Simulation summary

FeSO4 (Pmn21), (100) surface, 8.9 Å film; r2SCAN (remark: not the ground state); E_vac − E_CBM 4.28 eV
Hg3Zn2Te5 (C2), (100) surface, 20.0 Å film; vdW-DF3-opt2; E_vac − E_CBM 4.79 eV
(10-10)-oriented ZnTe surface (P6_3mc, No. 186), 11.1 Å film; PBEsol; E_vac − E_CBM 3.80 eV; vs experimental value: ZnTe (cubic, F-43m): electron affinity 3.53 eV (298 K)
(110)-oriented Ga2PSb surface (I-42d, No. 122), 8.2 Å film; PBEsol+D3(BJ); E_vac − E_CBM 3.93 eV
Co2Se3 (R-3c), (0001) surface, 7.7 Å film; HSE06 (remark: doubtful); E_vac − E_CBM 5.43 eV
Hg2Zn2SeTe3 (P3m1), (11-20) surface, 10.9 Å film; WC; E_vac − E_CBM 4.28 eV
Hf2S3Se, two-dimensional structure; TASK; E_vac − E_CBM 4.59 eV
Ca2MnBr6 (C2/m, No. 12), two-dimensional structure, 2 layers; HSE12s; E_vac − E_CBM 2.59 eV
(100)-oriented Pb3Sn2Se2Te3 surface (C2/m, No. 12), 12.7 Å film; HSE12; E_vac − E_CBM 3.84 eV
(010)-oriented Ag2TeS2Se surface (Cmc2_1, No. 36), 12.6 Å film; PBEsol; E_vac − E_CBM 4.46 eV
(010)-oriented BeCdSe2 surface (Pmc2_1, No. 26), 20.9 Å film; r2SCAN; E_vac − E_CBM 3.51 eV
RbNaTeBr6 (P312), (11-20) surface, 14.7 Å film; r2SCAN; E_vac − E_CBM 4.75 eV
(010)-oriented RbTlCdSe2 surface (C2/m, No. 12), 4.4 Å film; HISS; E_vac − E_CBM 1.57 eV
Mg2PbS3, (11-20)-cut slab, about 8 Å thick (on the ordered crystal's own axes), with Sn for the outermost Pb; r2SCAN; E_vac − E_CBM 3.36 eV
(11-20)-oriented RbIrTe2 surface (R-3m, No. 166), 8.2 Å film; r2SCAN; E_vac − E_CBM 2.95 eV
(001)-oriented orthorhombic CaZrO3 surface, 11.1 Å film; r2SCAN+rVV10; E_vac − E_CBM 1.76 eV